Simulation summary

| formula | symmetry | system | theory | result | measured |
|---|---|---|---|---|---|
| tetragonal VTiLiO₄ | P4₁, No. 76 | - | r2SCAN+U | magnetization M 0.00 μB per atom | - |
| CsH | Pm-3m | - | DFT-HSE06 | calculated E_g^dir 1.77 eV | CsH (Fm-3m): band gap 4.4 eV (at zero pressure) |
| LiNiFeF6 | P42nm | - | DFT-PBE | largest local moment 3.87 Bohr magnetons; saturation magnetisation μ_0M_s 0.34 T; energy gain of the FM state over the most stable alternative spin configuration -75 meV per magnetic atom | - |
| cubic AgRbCl₂ | Pa3̄, No. 205 | - | DFT-r2SCAN | volume 32.1 Å³ per atom | - |
| double perovskite CrCa₂SbO₆ | - | - | DFT-PBE | volume 11.8 Å³ per atom | - |
| tetragonal MgCu₂SiTe₄ | P4̄2m, No. 111 | - | HSEsol | calculated E_g^dir 0.80 eV; D_calc 5.26 g/cm3; signed distance to the hull of all other phases (positive above) 37 meV per atom | - |
| cubic NiTiSi | F4̄3m, No. 216 | NM calculation | DFT-PBE | calculated VBM–CBM gap 0.76 eV | - |
| Na2Sr2NCl3 | R-3m | - | PBE0 | calculated VBM–CBM gap 3.49 eV | - |